When a neutral In vacancy (4-fold site) in Ba2AgIn3Sn4 in P-4m2 (30-atom cell, from the pure elements) is calculated with r²SCAN+SOC (remark: doubtful: it includes the strain energy of another functional's geometry), the formation energy is 0.1 eV.
When InPdPtLa in R3m is calculated with PBEsol, the density of states N(E) averaged over approximately EF ± 0.4 eV is 0.497 states/eV per atom.